Computed values

Calculations on Au_i in tetragonal palladium monosulfide with the study of a defect (r2SCAN, against HSE06's band edges) yield a defect formation energy for a midgap Fermi level, minimized over the allowed atomic chemical potentials of 1.45 eV and an interstitial formation energy at mid-gap (elemental reference) of 1.45 eV.

Calculations on Sr11Cu12MgSc12Se36 (space group Imm2) with r2SCAN yield a computed band gap of 0.9 eV.

Calculations on neutral V_Fe in Fe6Ga2Al (space group C2/m) (iron-rich environment) with r2SCAN yield a formation enthalpy of 1.1 eV.

Calculations on olivine manganese(III) orthophosphate with r2SCAN+U yield an E_form of -2.3 eV per atom.

With the study of adsorption in HSE06 (starting from r2SCAN's structures), we obtain for the (001) surface of Ca6Pd5 (space group I4/mmm) (slab: large) an Ead of O using HSE06 of -2.06 eV.

Calculations on neutral V_N in Hf6In2N (space group P-3m1) with r2SCAN yield a change in net spin moment caused by a single vacancy of -5.98 Bohr magnetons.

Calculations on C6H8N4S (space group P2_1/c) with G0W0 from r2SCAN, before the exciton yield a computed G0W0 band gap without excitonic effects of 5.08 eV.

Calculations on Y12Bi3PO28(30-1) (space group C2/m) with r2SCAN yield a surface energy σ of 0.9 J/m^2.

With DD-r2SCANH with spin-orbit coupling, we obtain for Mg8Al8AsO8N7 (space group P1) a computed band gap of 4.4 eV.

Calculations on Li2RhGa(110) (space group F-43m) with r2SCAN yield a surface energy σ of 1.1 J/m^2.

With HSE06, we obtain for AgTi8O12(SO4)7 (space group P1) a computed lowest direct bandgap of 2.60 eV.

Calculations on H_i in Ca6Si2O (space group P2_1/c) with a hydrogen-like model (on r2SCAN's band mass) (remark: a hydrogen-like estimate) yield a donor level below the CBM of 0.01 eV and a depth ΔE of the deepest defect level from the closer of Ec and Ev of 0.01 eV.